Simulation summary

| Crystal | Space group | Case | Functional | Remark | DOS within ~0.4 eV of EF [states/eV per atom] |
|---|---|---|---|---|---|
| Ba3BiO | Pm-3m, #221 | Ge incorporated on the Bi sublattice, 1 in 8 | GGA-PBEsol | doubtful | 0.565 |